DFT results

[HISS] silicon, Va(Si)–B(Si) pair, μ_tot(q = 0) = 1 μB, μ_tot(q = -1) = 2 μB (remark: the spin is unsure; the carrier changes its orbital on the way; such barriers missed their lab check, and real ones can be far lower): Marcus capture barrier (electron capture at charge 0) = 0.09 eV, Marcus capture barrier (hole capture at charge -1) = 0.52 eV
[r2SCAN] diamond-cubic Ge [Fd-3m], N on Ge's site, net spin 1 μB at charge 0 and 0 μB at charge -1, in a metastable form at charge 0 (remark: from an extrapolated curve; such barriers missed their lab check, and real ones can be far lower): Marcus capture barrier (hole capture at charge -1) = 0.00 eV
[DD-r2SCAN] α-quartz SiO2 [P3221], Au on Si's site, net spin 1 μB at charge 0 and 0 μB at charge -1 (remark: such barriers missed their lab check, and real ones can be far lower): Marcus capture barrier (hole capture at charge -1) = 1.40 eV
[HISS] β-Ga2O3 [C2/m], Te on O's site, on the O site with 4 Ga neighbours at a mean 2.01 Å, net spin 0 μB at charge +6 and 1 μB at charge +5, in a metastable form at charge +5 (remark: it has rearranged away from the named sites; the same atoms are lower as another defect; one charge is never the lowest (negative U); an unsure charge correction; one vibration describes it poorly; from an extrapolated curve; such barriers missed their lab check, and real ones can be far lower): Marcus capture barrier (electron capture at charge +6) = 0.07 eV
[HSE06] 4H-silicon carbide [P63mc], Va(Si) defect, Si k-site, spin moment 3 μB at q = -1, 2 μB at q = -2, not the ground-state structure at q = -1 but a metastable one (remark: such barriers missed their lab check, and real ones can be far lower): Marcus capture barrier (electron capture at charge -1) = 0.14 eV
[HISS] monoclinic zirconium dioxide, Hg(Zr) defect, μ_tot(q = -1) = 1 μB, μ_tot(q = -2) = 0 μB (remark: one charge is never the lowest (negative U); the carrier changes its orbital on the way; the host also self-traps holes; such barriers missed their lab check, and real ones can be far lower): Marcus capture barrier (hole capture at charge -2) = 0.11 eV
[DD-r2SCAN] rutile titanium dioxide, Ag(Ti) defect, μ_tot(q = +1) = 0 μB, μ_tot(q = 0) = 1 μB (remark: the same atoms are lower as another defect; depends on the cell's size; such barriers missed their lab check, and real ones can be far lower): Marcus capture barrier (electron capture at charge +1) = 1.13 eV
[HSE06] monoclinic hafnia, Fe(Hf) defect, μ_tot(q = -1) = 5 μB, μ_tot(q = -2) = 4 μB (remark: such barriers missed their lab check, and real ones can be far lower): Marcus capture barrier (electron capture at charge -1) = 0.39 eV